Calculated properties

Task: estimate the r2SCAN+rVV10 result for ZrTaVO7 (space group P2/c).
Answer: volume per atom 13.8 Å3/atom

Task: estimate the r2SCAN+rVV10 result for Ca2NI (space group R-3m).
Answer: net spin moment 0.00 μB/atom

Task: estimate the r2SCAN+rVV10 result for BeSnBi2 (space group P3m1).
Answer: density 7.98 g/cm³, energy above the convex hull of competing phases 40 meV/atom, E_coh 3.07 eV/atom and D(E_F) 0.09 per eV per atom

Task: estimate the DFT-r2SCAN result for Mn18Be8AlSi27 (space group P4mm).
Answer: density 5.33 g/cm³, energy above the convex hull of competing phases 15 meV/atom, E_coh 4.30 eV/atom and D(E_F) 0.21 per eV per atom